BiMg3Sm in P4/nmm
functional: r2SCAN
intrinsic resistivity at 300 K: 29 μΩ cm